Computed values

Formula & System & Method & Remark & Result \\
\hline
aqueous cleavage of the Ga-O bond of Ga(OH)2(H2O)-OZn(OH)(H2O)2 (a cluster model of an oxide of In, Ga, Zn or Sn, such as IGZO or ITO) by water & extra explicit H2O: 3, medium: pure water, reaction: hydrolysis & LC-ωPBE-D3(BJ)/SMD//B3LYP-D4 & this method missed its lab check; includes the metal's uptake of water; the metal may hold too few waters; forms with a further bridge, which can be much lower, were left out & relative Gibbs free energy of the Ga–O cleavage TS at 25 °C (separated reactants = 0) 36.9 kJ/mol \\
hydroxylated α-Al2O3(0001) (15.3 bridging OH/nm²) & band of the O-H stretch of OH bonded to two Al (one mode per cell) at the reacting site after the step O-H* + RuCp2 → O-Ru(C5H5)* + CpH, cell area 1.4 nm² & DFT (PBEsol) & not checked against measurements; the product may have lower forms & out-of-plane IR intensity per cell 6.4 km/mol \\
Re_Mo in free-standing monolayer Janus 2H-MoSSe & - & r2SCAN+rVV10 & the carrier is lower when delocalised; such values missed their lab check & (-1/0) defect level above the top of the valence band 1.95 eV; (-1/0) defect level below the bottom of the conduction band -0.28 eV; defect level ε(0/-1) with respect to the vacuum level -3.93 eV \\
wz-AlN:Zn,Zr with 8.33% Zn and 8.33% Zr as percentages of all cation sites & (0001) film under -3% biaxial strain, one quasirandom Al40Zn4Zr4N48 supercell, lowest of the unconstrained polarization-reversal paths found, 48 f.u. reversed & HSE06 on r2SCAN+rVV10 geometries & not checked against measurements & ferroelectric switching energy barrier 92.2 meV per formula unit \\